At the ωB97M-V without VV10//ωB97X-D3(BJ) level, gaseous NbF4(NHtBu) (name: (tert-butylamido)tetrafluoroniobium) (remark: not checked against measurements) shows an electronic contribution to the mean static polarizability of 14.9 Å³.
At the ωB97M-V without VV10//ωB97X-D3(BJ) level, gaseous Mg(OH)(hfac) (name: (hexafluoroacetylacetonato)(hydroxo)magnesium) (remark: not checked against measurements) shows an electronic contribution to the mean static polarizability of 14.3 Å³.
At the ωB97M-V without VV10//ωB97X-D3(BJ) level, gaseous BCl2(NiPr2) (name: dichloro(diisopropylamino)borane) (remark: not checked against measurements) shows an electronic contribution to the mean static polarizability of 18.3 Å³.
According to ωB97M-V without VV10//ωB97X-D3(BJ), gaseous WF5(NiPr2) (name: (diisopropylamido)pentafluorotungsten) (remark: not checked against measurements) has an electronic contribution to the mean static polarizability of 19.4 Å³.